compound & case & functional & remark & base-10 logarithm of the uptake rate on Ru(0001) relative to SiOCH at 250 °C & base-10 logarithm of the uptake rate on Ru(0001) relative to SiOCH at 350 °C \\
\hline
uncovered Ru(0001) compared with a SiOCH surrogate, methylated amorphous SiO$_2$ carrying 2.8 Si-bound CH$_3$ and 1.4 OH per nm² & initial uptake of bis(ethylcyclopentadienyl)ruthenium after the inhibitor 3-hexyne (100 Pa; a full layer wherever it stays), precursor partial pressure 10 Pa & transition-state theory on r2SCAN+rVV10 (no better than guessing on published processes) & this method missed its lab check on sticking probabilities; first steps on ideal surfaces, not a film's selectivity; one patch of a glass that a learned potential made; the slab may have a lower form; this approach missed its lab check on selectivity; uptake on Ru(0001) is rough; uptake on SiOCH may be too high & 4.1 & 2.6 \\